Computed values

r²SCAN gives the 193Ir Mössbauer resonance in monoclinic Ca₃Ir₃La₂O₁₄ in C2/m a mean isomer shift δ with respect to metallic iridium of 0.11 mm/s.
r²SCAN gives the 193Ir Mössbauer resonance in orthorhombic Ga₃Ir₂Ru in Cmmm a mean isomer shift δ with respect to metallic iridium of -1.16 mm/s.
r²SCAN predicts that the 193Ir Mössbauer spectrum of Ir2NiGe in Fmmm has a mean isomer shift δ with respect to metallic iridium of -0.50 mm/s.
r²SCAN gives the 193Ir Mössbauer resonance in rhombohedral Ir₈Y₃Zn in R3m a mean isomer shift δ with respect to metallic iridium of 1.00 mm/s.
r²SCAN gives the 193Ir Mössbauer resonance in tetragonal Ir₁₂NiRh₃ in P4/mmm a mean isomer shift δ with respect to metallic iridium of 0.25 mm/s.
r²SCAN predicts that the 193Ir Mössbauer spectrum of TiNb3Ir4 in P4/mmm has a mean isomer shift δ with respect to metallic iridium of 1.16 mm/s.
r²SCAN predicts that the 193Ir Mössbauer spectrum of Pu5Ir3 in I4/mcm has a mean isomer shift δ with respect to metallic iridium of 2.41 mm/s.
r²SCAN predicts that the 193Ir Mössbauer spectrum of Mg3Ir4Al in P4/mmm has a mean isomer shift δ with respect to metallic iridium of -0.27 mm/s.
r2SCAN+rVV10 predicts that the 193Ir Mössbauer resonance in monoclinic IrTe₃ in P2₁/c has a mean isomer shift δ with respect to metallic iridium of -0.52 mm/s.
r²SCAN gives the 193Ir Mössbauer resonance in tetragonal Ge₃HfIr₄La₂ in P4̄m2 a mean isomer shift δ with respect to metallic iridium of 0.40 mm/s.
r²SCAN gives the 193Ir Mössbauer resonance in tetragonal Al₂CrIr₂MnTi₂ in P4̄m2 a mean isomer shift δ with respect to metallic iridium of 0.93 mm/s.
r²SCAN gives the 193Ir Mössbauer resonance in orthorhombic Ir₆RhW₅ in Immm a mean isomer shift δ with respect to metallic iridium of 0.73 mm/s.